{"formula": "reaction Rh(acac)(cod)* → Rh(cyclo[CH2CH2CHCHCH2CHCHCH])(acac)* + H* on Rh(111) precovered with 23.5 B per nm²", "case": "1.57 nm² cell, acac: acetylacetonate, cod: 1,5-cyclooctadiene", "xc": "rev-vdW-DF2", "remark": "the layer has a lower arrangement that the search missed; the surface itself rearranges; the search may have missed a lower arrangement of the layer", "transition-state C–H bond length for the bond being broken [Å]": 1.62, "TS imaginary mode frequency with a frozen slab (absolute value) [1/cm]": 1408, "net Bader charge of the adsorbate at the transition state [e]": -0.64, "change in forward activation energy on including zero-point energy [eV]": -0.19}